Simulation summary

Ga6P3AsSb2 (space group P3m1) by PET-MAD-S 1.6 (machine-learned potential) => bulk modulus 64 GPa
CrIr7 (space group Fm-3m) by DFT-HSE06 => bulk modulus 354 GPa